First-principles data

When V2Cr2Mn [Cmcm] is calculated with r²SCAN, the magnetic moment per atom is 0.00 μB/atom. When orthorhombic Ba4Cu [Cmce] is calculated with r²SCAN+rVV10, the magnetic moment per atom is 0.11 μB/atom. We ran r²SCAN+U on rhombohedral Ba2FeO6W [R-3m] and found that its magnetic moment per atom is 0.00 μB/atom. When trigonal Cl9Cr2Cs3Na [P-3m1] is calculated with r²SCAN+U+rVV10, the magnetic moment per atom is 0.47 μB/atom.